{"compound": "orthorhombic Cd1 Cl1 S2 Sb1(001) surface", "space_group": "Pnma, #62", "system": "slab thickness = 12.8 Å", "method": "DFT-LDA", "VBM depth below vacuum [eV]": 5.44}
{"compound": "orthorhombic indium(II) sulfide(001) surface", "system": "slab thickness = 5.9 Å", "method": "GGA-PBEsol", "VBM depth below vacuum [eV]": 5.51}
{"compound": "NaCuCl2", "space_group": "P3m1", "system": "(11-20) surface, 4.1 Å film", "method": "r2SCAN+D3(BJ)", "VBM depth below vacuum [eV]": 4.45}
{"compound": "orthorhombic magnesium germanium nitride(100) surface", "system": "slab thickness = 8.2 Å", "method": "GGA-PBEsol", "VBM depth below vacuum [eV]": 4.91}
{"compound": "aluminium antimonide", "system": "slab cut parallel to the (110) plane, around 9 angstroms thick, outermost antimony swapped out for arsenic", "method": "SCAN", "VBM depth below vacuum [eV]": 5.21}
{"compound": "F2 N2 Si1 Zr1", "system": "slab cut parallel to the (010) plane, film thickness ~7 Å, plane indexed on the ordered lattice, Br replacing the outermost F atoms", "method": "PW91", "VBM depth below vacuum [eV]": 5.83}
{"compound": "As1 Ge5 P5 Si1", "system": "two-dimensional structure", "method": "GGA-PBEsol", "remark": "doubtful", "VBM depth below vacuum [eV]": 5.58}
{"compound": "rhombohedral As1 Ga2 N1(11-20) surface", "space_group": "R3m, #160", "system": "slab thickness = 3.6 Å", "method": "PBEsol+D3", "VBM depth below vacuum [eV]": 5.37}
{"compound": "vanadium(IV) fluoride", "system": "substitutional oxygen impurity at the fluorine site (O_F) (1-fold site) in a sheet, dopant: O, 12.5%", "method": "HSE06 hybrid DFT", "VBM depth below vacuum [eV]": 9.97}
{"compound": "α-lithium aluminium oxide(11-20) surface", "system": "slab thickness = 14.0 Å", "method": "PBE+D3(BJ)", "VBM depth below vacuum [eV]": 5.82}
{"compound": "rhombohedral Ge1 Si1 Sn2(11-20) surface", "space_group": "R3m, #160", "system": "film thickness: 6.4 Å, termination: H", "method": "GGA-PBEsol", "VBM depth below vacuum [eV]": 4.63}
{"compound": "rhombohedral Al2 As1 P1(11-20) surface", "space_group": "R3m, #160", "system": "slab thickness = 7.9 Å", "method": "DFT-LDA", "VBM depth below vacuum [eV]": 5.73}